Q: What does detailed balance with unit sticking on optB88-vdW//rev-vdW-DF2 give for the CH₃/HfSi(210) adsorption system (Si-terminated surface, crystal axes chosen so that b < c < a) (remark: the same calculation in rev-vdW-DF2 missed its lab check on binding energies)?
A: The log10(k_d/s⁻¹) for desorption at 200 °C is -2.2, the log10(k_d/s⁻¹) for desorption at 300 °C is 1.1 and the log10(k_d/s⁻¹) for desorption at 400 °C is 3.4.

Task: estimate the HISS result for a substitutional calcium impurity at the zirconium site (Ca(Zr)) in m-zirconia (spin magnetic moments of 1 and 0 μB in charge states -1 and -2, respectively) (remark: one charge is never the lowest (negative U); from an extrapolated curve; such values missed their lab check).
Answer: lattice relaxation energy in charge state -1, starting from the relaxed structure of charge state -2 1.45 eV and Huang–Rhys factor in charge state -1, starting from the geometry of charge state -2 33

Q: What does DD-RSH-CAM give for ruthenium at an interstitial site (Ruᵢ) in trigonal lithium niobate (remark: a lower state may be missing; a further charge may be stable; this method missed its lab check)?
A: The lowest stable charge state is 0.00 e.

Q: What does r²SCAN give for Pca2_1 Hf₀.₅Zr₀.₅O₂:(Y,Sc) with 3.12% Y and 3.12% Sc on the cation sublattice and 1.56% charge-compensating V_O on the O sublattice (zero external stress, single Hf₁₅Zr₁₅YScO₆₃ SQS cell, lowest-lying free (unconstrained) switching path found, 32-f.u. cell) (remark: not checked against measurements)?
A: The energy barrier to polarisation reversal, ΔE_b is 43.3 meV per formula unit.

Task: estimate the PBEsol result for the band of the bend of OH bonded to Hf (mixed with the torsion of OH bonded to Si; Hf-O stretch of OH bonded to Hf; one mode per cell) at the reacting site after the step Hf-O-H* + ZrCl4 → Hf-O-ZrCl3* + HCl (earlier: HfCl4 binds at O-H and loses Cl as HCl, then H2O replaces the grafted group's Cl with OH, releasing HCl (three times)) on α-cristobalite SiO₂(101) surface with 4.9 single silanol groups per nm² (1.6 nm² per periodic cell) (remark: not checked against measurements; the product may have lower forms; rough, from few k-points).
Answer: infrared band strength per cell, summed over the two in-plane axes 76 km/mol

Task: estimate the r²SCAN result for H interstitial near the interfaces of Hf₀.₅Zr₀.₅O₂ on SiO₂ on Si(001) (1.0 Å into Si, measured from interface 1, the upper (001) Si face in contact with SiO₂, 2 Si bonds (q = +1), 1 Si bonds (q = -1)) (remark: one site in one model; not converged with the cell's size; its depth differs with its charge; the same calculation in HSE06 missed its lab check).
Answer: Fermi energy relative to the Si VBM at which charge states +1 and -1 are equally stable 0.45 eV

Task: estimate the scalar-relativistic r²SCAN result for an isolated pair of neutral B and Hg atoms (lowest electronic state found).
Answer: HOMO eigenvalue at an interatomic distance of 1.8 Å -4.59 eV, HOMO eigenvalue at an interatomic distance of 2 Å -4.50 eV and HOMO eigenvalue at an interatomic distance of 2.2 Å -4.43 eV

Task: estimate the scalar-relativistic MP2 result for the isolated neutral H–W diatomic system (lowest state found, impact parameter b = 0, vs. E_cm) (remark: not checked against measurements).
Answer: minimum interatomic separation R_min in a collision at 300 eV 0.3681 angstrom, minimum interatomic separation R_min in a collision at 1000 eV 0.2222 angstrom and minimum interatomic separation R_min in a collision at 3000 eV 0.1287 angstrom

Q: What does r²SCAN give for ZrO₂:Lu (Pca2₁, 12.5% cation-site substitution, 3.12% of O sites vacant for charge balance) (zero stress, single Zr₂₈Lu₄O₆₂ SQS cell, homogeneous polarization switching with polar and spacer layers interchanged) (remark: not checked against measurements)?
A: The energy barrier to polarisation reversal, ΔE_b is 28.7 meV per formula unit, the reaction energy of polarization switching, E_final − E_initial, without dopant rearrangement is 27.4 meV per formula unit and the c-axis spontaneous polarization, half the polarization change on switching is 39.7 μC/cm².

Task: estimate the r²SCAN+SOC result for ZrIn2 in I41/amd (r2SCAN structure).
Answer: resistivity–mean free path product for transport along a, constant-λ approximation 22.4 ×10⁻¹⁶ Ω m², c-axis ρ₀λ figure of merit in the constant-mean-free-path approximation 33.4 ×10⁻¹⁶ Ω m² and resistivity × mean free path (constant MFP, based on direction-averaged conductivity) 25.2 ×10⁻¹⁶ Ω m²

Q: What does PBEsol + harmonic transition-state theory on rescaled r²SCAN geometries and vibrations give for nitrogen interstitial migration in IrSi (iridium monosilicide) in Pnma, no. 62 (along [010], the fastest diffusion direction, p(NH₃) = p(H₂) = 1 bar, assuming a dilute solution and no compound formation) (remark: not checked against measurements; reaching this path from the most stable site may cost more)?
A: The log10 permeability in atoms/(m·s) at 100 °C is -26.5, the log10 permeability in atoms/(m·s) at 400 °C is -4.3 and the log10 permeability in atoms/(m·s) at 800 °C is 6.2.

Task: estimate the rev-vdW-DF2 result for the conversion of adsorbed CH₃C and adsorbed oxygen into adsorbed CH₂C and adsorbed OH on Pt(111) (remark: this method missed its lab check).
Answer: E_act vs. separately adsorbed reactants 1.50 eV

Task: estimate the r²SCAN result for a native molybdenum interstitial (Moᵢ) in Mo₃Si (trimolybdenum silicide) in Pm3̄n, no. 223 (remark: not checked against measurements; its lowest form is Mo on Si's site plus Si interstitial).
Answer: ΔV_m 1.3 Å³, Vineyard attempt frequency 1.4 THz and magnitude of the unstable-mode frequency at the saddle point 3.0 THz

Task: estimate the RPBE ΔSCF on r²SCAN+rVV10 geometries result for a C atom (bonded to 3 H and C; C-C 1.53 Å) of intact adsorbed AlEt3 on Ir(111) (clean surface) (adsorbed at a surface density of 0.98 × 10¹⁴ per cm²) (remark: not checked against measurements; partly dissociated, with a bond stretched by over 18%).
Answer: core-level C 1s binding-energy shift (relative to C bonded to 3 H and C in gaseous AlEt3, after adding the adsorbate-free surface's work function) -0.81 eV

Task: estimate the B2GP-PLYP-D3(BJ)//ωB97X-D3(BJ) result for the gas-phase ion-pair formation e⁻ + InMeF(dmp) → InMe(dmp)⁺ + F⁻ + e⁻ (dmp: 3-dimethylaminopropyl) (remark: not checked against measurements).
Answer: 0 K thermochemical limit for the reaction 6.94 eV

Task: estimate the HSE06 on r²SCAN+rVV10 geometries result for the 6-cation-layer brookite TiO₂(100) slab in vacuum (indexing cell 9.2 Å × 5.4 Å × 5.1 Å, H₂O uptake of 1 per 28 Å² per side) (remark: this method missed its lab check; sensitive to the arrangement of H; the k-mesh can miss a band edge).
Answer: IP (bulk VBM, average of both sides) 8.19 eV

Q: What does r²SCAN+rVV10 give for the reaction thiophene → C4H3S* + H* (by C-H scission) on bare Cu(111) slab (in-plane cell area 0.88 nm²)?
A: The C–H separation at the saddle point for the bond that breaks is 1.62 angstrom, the lower bound on the imaginary frequency of the transition state is 1210 1/cm and the zero-point energy of the transition state less that of the separated reactants is -0.19 eV.

Task: estimate the ωB97M-V without VV10//ωB97X-D3(BJ) result for gaseous SiCl2(NMe2) (name: dichloro(dimethylamido)silicon).
Answer: net dipole moment 2.92 D

Task: estimate the HSE06 result for Bi on Se's site in free-standing monolayer 2H-MoSe2 (remark: a charge is only barely stable).
Answer: stable defect charge q (E_F = midgap) -1 e, most positive stable charge state 1 e and most negative stable charge state -1 e

Task: estimate the ωB97M-V/SMD//B3LYP-D4 with no outer waters result for the aqueous conversion of [Ce(H2PO4)(H2O)7]²⁺ (square antiprismatic, doublet, ligand bound by 1 phosphoryl O, protonated at phosphoryl O ×2) to [Ce(H2PO4)(H2O)8]²⁺ (capped square antiprismatic, doublet, ligand bound by 1 phosphoryl O, protonated at phosphoryl O ×2) (balanced by liquid water; ligand, in any protonation state: phosphate) (remark: not checked against measurements).
Answer: standard free energy change ΔG° at 25 °C 6.8 kJ mol⁻¹

Q: What does rev-vdW-DF2 give for the reaction Mo(PhEt)2* → Mo(cyclo[C(CHCH3)CHCHCHCHCH])(PhEt)* + H* on Mo(110) precovered with 0.6 PhEt per nm² (1.75 nm² cell, PhEt: ethylbenzene)?
A: The C-H separation at the saddle point for the dissociating bond is 1.46 angstrom, the magnitude of the TS imaginary frequency with the slab atoms held fixed is 877 1/cm, the net Bader charge of the adsorbate at the transition state is -0.89 e and the ZPE difference between transition state and initial state is -0.14 eV.

Task: estimate the rev-vdW-DF2 result for Zn_Ti in Al₃Ti(110) (Al-terminated, site depth 1.3 Å) (Zn does not stay on-site when relaxed).
Answer: height of the zinc atom over the uppermost atoms of the pristine surface -0.14 angstrom, distance of Zn from the ideal lattice position 1.11 angstrom, nearest-neighbor Zn–Al distance 2.69 angstrom, Zn Bader charge -0.55 e and Δr_max (host atoms) 0.21 angstrom

Task: estimate the HSE06-D3(BJ)//r²SCAN+rVV10 result for the reaction Ag* + Cl* + 2 PMe3(g) → Ag vacancy + AgCl(PMe3)2(g) at a top Ag atom (originally bonded to 4 Cl) on AgCl(100) (1.81 nm² slab cell) (remark: not checked against measurements; the whole slab distorted, so it may not be the real surface).
Answer: overall ΔE per removed atom 0.24 eV

Task: estimate the HSE06 result for interstitial hydrogen near the Si(001)/SiO₂ interface (model 2) (bonded to 2 Si (charge +1) or 1 Si (charge -1), 0.1 Å into Si from interface 2) (remark: one site in one model).
Answer: total spin magnetization in charge state +1 0.00 μ_B, shortest bond distance from the H atom, to a neighbouring Si, charge state +1 1.647 angstrom and q_IAO(H), charge state +1 -0.19 e

Task: estimate the PBE0-D3(BJ)//ωB97X-D3(BJ) result for the reactant complex of the gas-phase oxidative addition Rh(Me-amd)(CO)2 + HCl → RhH(Me-amd)Cl(CO)2 (singlet; Me-amd: N,N'-dimethylacetamidinate) (remark: not checked against measurements).
Answer: relative enthalpy at 298 K (vs. separated reactants) -32.7 kJ mol⁻¹

Q: What does PBEsol (partly with r²SCAN force constants) + T-matrix and Boltzmann transport give for La on Ga's site in zinc-blende GaAs in F-43m (neutral, La relaxed off the site, 1e20 defects/cm³) (remark: the same calculation in r2SCAN missed its lab check; from a small supercell, whose images affect the defect strongly)?
A: The loss of lattice thermal conductivity (LTC) at room temperature is 57 % and the additional thermal resistivity at room temperature is 37 m K/kW.

Task: estimate the r²SCAN (VASP) result for full-Heusler Ga₂LiRh (remark: not checked against measurements).
Answer: Sharvin conductance per unit area through the (001) plane 0.924 ×10¹⁵ S/m², Sharvin conductance per unit area through the (110) plane 0.891 ×10¹⁵ S/m², Sharvin conductance per unit area through the (111) plane 0.922 ×10¹⁵ S/m² and direction-averaged specific Sharvin conductance 0.912 ×10¹⁵ S/m²

Task: estimate the ωB97M-V//ωB97X-D3(BJ) result for the gas-phase dissociation GaMe3(OH2) → GaMe2(OH2) + CH3 (remark: not checked against measurements).
Answer: 0 K bond dissociation energy 3.32 eV

Task: estimate the B2GP-PLYP-D3(BJ)//ωB97X-D3(BJ) result for the gas-phase dissociation AlMe(NH2) → Al(NH2) + CH3 (remark: not checked against measurements).
Answer: 0 K bond dissociation energy 1.64 eV

Task: estimate the r²SCAN+rVV10 result for the reaction HfCp(NMe2)3 → C11H22HfN3* + H* (by C-H scission; HfCp(NMe2)3 = (cyclopentadienyl)tris(dimethylamido)hafnium) on Ru(0001), with a full layer of H in fcc hollows (1.01 nm² cell) (remark: not checked against measurements).
Answer: reaction energy from the separated reactants to the adsorbed products, with the surface annealed -0.19 eV

Q: What does ωB97X-D3(BJ) give for gaseous TiMe (name: methyltitanium)?
A: The ZPVE is 0.901 eV, the lowest harmonic vibrational frequency is 425 1/cm and the ω_max (harmonic) is 3075 1/cm.

Task: estimate the scalar-relativistic r²SCAN result for the isolated neutral N–Fe diatomic system (state: lowest found, ratio: interaction energy / unscreened nuclear repulsion energy) (remark: not checked against measurements).
Answer: screening function at an interatomic distance of 0.4 Å 0.114, screening function at an interatomic distance of 0.45 Å 0.0923, screening function at an interatomic distance of 0.5 Å 0.0736, screening function at an interatomic distance of 0.6 Å 0.0447, screening function at an interatomic distance of 0.7 Å 0.0269 and screening function at an interatomic distance of 0.8 Å 0.0162